Simulation summary

When Cu6Fe2SnS8 in P-4m2 (+3% biaxial strain in the (001) plane) is calculated with r²SCAN (remark: not the ground state), the length of lattice vector a is 7.820 Å, the c is 5.116 Å, the calculated density is 4.608 g/cm3, the mean nearest-neighbour (NN) spacing is 2.316 Å, the minimum first-shell distance around Fe is 2.319 Å and the distance from Fe to its farthest first-shell neighbor is 2.328 Å. When unstrained Cu6Fe2SnS8 (mawsonite, P-4m2) is measured, the density is 4.65 g/cm³ (X-ray density, X-ray diffraction). When unstrained Cu6Fe2SnS8 (mawsonite, tetragonal, P-4m2) is measured, a = 10.745 Å (larger tetragonal cell, c = 1071.1 pm). When Au4W in R-3m is calculated with r²SCAN+SOC, the average volume per atom is 17 A^3/atom. We ran optB88-vdW on rutile tungsten dioxide (at 1.5 GPa) and found that its electronic density of states near the Fermi level (within about 0.2 eV) is 0.317 states/eV per atom. When Na2PbSe4Si in I-42m is calculated with PET-MAD-S 1.6 (machine-learned potential), the average volume per atom is 31 A^3/atom.